First-principles data

With DFT (LDA), we obtain for C3 Ta1 V2 [#129] (remark: doubtful: it includes the strain energy of another functional's geometry) a formation energy of -0.51 eV per atom.

With SevenNet-l3i5 (machine-learned potential), we obtain for Mg1 Nb1 Ni1 Ru1 [#216] a formation energy of -0.25 eV per atom.

With DFT-PBEsol, we obtain for Ag1 Pd2 Sr2 [#71] a formation energy of -0.51 eV per atom.

With DFT-r2SCAN, we obtain for ordered Pb<sub>2</sub>SnS<sub>1.5</sub>Se<sub>1.5</sub> [#12] a formation energy of -0.59 eV per atom.

Calculations on Cd1 Se1 Sn1 Te1 [#186] with r²SCAN+rVV10 yield a formation energy of -0.35 eV per atom.

With DFT (LDA), we obtain for F2 H1 Na3 [#71] (remark: doubtful: it includes the strain energy of another functional's geometry) a formation energy of -2.01 eV per atom.

Calculations on ordered Sn<sub>0.25</sub>Ge<sub>0.375</sub>Si<sub>0.375</sub> [#6] with r²SCAN+SOC yield a formation energy of 0.09 eV per atom.

Calculations on Br6 Pb1 Sn1 Tl2 [#146] with DFT-r2SCAN yield a formation energy of -1.06 eV per atom.